Simulation summary

ZrAgAl (Cmcm) was studied in DFT (r2SCAN), where its unit-cell edge length a equals 3.147 Å, its length of lattice vector b equals 16.12 Å, its c-axis lattice parameter equals 4.357 Å, its theoretical density equals 6.793 g cm⁻³, its average distance from each atom to its closest neighbor equals 2.719 Å and its shortest nearest-neighbor distance equals 2.593 Å.
A neutral Hf-site vacancy (V_Hf) (next to 2 S and 4 Se) in a sheet of HfSSe (36-atom cell) was studied in hybrid DFT (HSE06), where its ionization potential equals 6.59 eV.